We ran DFT (PBEsol) on CuPt-type In0.5Al0.5P (11-20) (film 8.0 angstroms in thickness) and found that its surface energy γ is 0.77 J/m².

When AuGaSeTe (11-20) [R3m] (film 8.6 angstroms in thickness) is calculated with PET-OMAD-S (machine-learned potential), the surface energy γ is 0.09 J/m².

When Nb2CTe (100) [Imm2] (film 8.0 angstroms in thickness) is calculated with PET-OMAD-S (machine-learned potential), the surface energy γ is 1.18 J/m².

When ZnGeN2 (010) [P2_1/c] (film 12.7 angstroms in thickness) is calculated with DFT (LDA) (remark: doubtful: it includes the strain energy of another functional's geometry), the surface energy γ is 1.55 J/m².

We ran PET-MAD-S 1.6 (machine-learned potential) on ordered Ta0.5Nb0.5N (100) [Imm2] (film 5.9 angstroms in thickness) and found that its surface energy γ is 3.34 J/m².

When RuPtAuCu (110) [Pmm2] (film 9.0 angstroms in thickness) is calculated with DFT (r2SCAN) (remark: doubtful: it includes the strain energy of another functional's geometry), the surface energy γ is 1.58 J/m².

We ran DFT (PBE) on TaWMo (110) [I4mm] (film 11.2 angstroms in thickness) (remark: doubtful: it includes the strain energy of another functional's geometry) and found that its surface energy γ is 2.93 J/m².

We ran PET-OMat-S+D3(BJ) (machine-learned potential) on ordered Al0.75In0.25P0.5Sb0.5 (010) [Cm] (film 10.6 angstroms in thickness) and found that its surface energy γ is 0.79 J/m².

We ran DFT (PBEsol) on the (001) surface of rock-salt InN [Fm-3m] (14.0 Å film) and found that its surface energy γ is 0.93 J/m².

We ran DFT (PBEsol) on ordered ZnS0.75Te0.25 (11-20) [P3m1] (film 3.9 angstroms in thickness) and found that its surface energy γ is 0.29 J/m².

When ordered Ga0.2Al0.8As0.6Sb0.4 (11-20) [R3m] (film 4.2 angstroms in thickness) is calculated with PET-OMat-S (machine-learned potential), the surface energy γ is 0.47 J/m².

We ran DFT (PBE) on the (010) surface of ScNbSi2 [Pmc21] (15.6 Å film) and found that its surface energy γ is 1.90 J/m².